DFT results

According to transition-state theory with Eckart tunneling on PW6B95-D3(BJ)//ωB97X-D3(BJ), the gas-phase protolysis Pt(acac)2 + HCl → Pt(acac)Cl + Hacac (Hacac: acetylacetone (enol), acac: acetylacetonate) (remark: the same calculation in ωB97M-V missed its lab check on rates) has a log10 of the rate constant in cm³ molecule⁻¹ s⁻¹ (100 °C, high-pressure limit) of -28.5, a log10 of the rate constant in cm³ molecule⁻¹ s⁻¹ (200 °C, high-pressure limit) of -25.2, a log10 of the rate constant in cm³ molecule⁻¹ s⁻¹ (300 °C, high-pressure limit) of -23.0 and a log10 of the rate constant in cm³ molecule⁻¹ s⁻¹ (400 °C, high-pressure limit) of -21.5.
According to LAK, Ge3 Rh5 (Pbam, No. 55) (r2SCAN structure, axes c < a < b) has a product ρλ of resistivity and mean free path (constant mean free path, along a) of 18.7 ×10⁻¹⁶ Ω m², a product ρλ of resistivity and mean free path (constant mean free path, along b) of 28.8 ×10⁻¹⁶ Ω m², a product ρλ of resistivity and mean free path (constant mean free path, along c) of 15.9 ×10⁻¹⁶ Ω m² and a product ρλ of resistivity and mean free path (constant mean free path, from the conductivity's mean over directions) of 19.9 ×10⁻¹⁶ Ω m².